Computed values

NbC (Fm-3m), N at a vacancy trap on the Nb sublattice, 5-fold Nb-coordinated N, matrix C moved away from the lattice positions, vacancy E_f included, relative to N in N2(g) and removed Nb in its elemental phase | PBEsol on rescaled r2SCAN geometries (remark: not checked against measurements; the defect's cell may have distorted, which slightly raises its energy) | dissolution energy neglecting zero-point vibrations: 4.47 eV | solution energy E_sol with r²SCAN ZPE: 4.48 eV